The (110) surface plane of chalcopyrite cadmium germanium phosphide was studied in r2SCAN, where its ionization potential equals 5.60 eV.
Within r2SCAN+rVV10, the (0001) surface plane of slaked lime (P-3m1) is found to have an ionization potential of 5.11 eV.
Within r2SCAN+rVV10, the (0001) surface of Na2MgSn (P63/mmc) is found to have an ionization potential of 2.32 eV.
The (11-1) surface of Rb2GeS3 (C2/m) was studied in r2SCAN, where its ionization potential equals 4.71 eV.